compound & space group & functional & atomic volume [Å^3/atom] \\
\hline
Zn7Fe2O10 & #160 & r2SCAN+U & 12 \\
WS4 & #40 & r2SCAN+rVV10 & 29 \\
Ag4RuO5 & #2 & DFT (r2SCAN) & 14 \\
FrDy2AlO5 & #62 & DFT (r2SCAN) & 16 \\
Sc3O4 & #15 & DFT (r2SCAN) & 13 \\
MoFe3Al6Si2 & #21 & DFT (r2SCAN) & 13 \\
BiOS & #11 & r2SCAN+rVV10 & 20 \\
IrO(AsO4) & Pnma & r2SCAN+rVV10 & 13 \\
Li6Ni2CuN3 & #164 & DFT (r2SCAN) & 11 \\
NbPd3Te3 & Amm2 & r2SCAN+rVV10 & 22 \\
MgZrSnO4 & Pc & r2SCAN+rVV10 & 14 \\
ThCN & #12 & DFT (r2SCAN) & 17 \\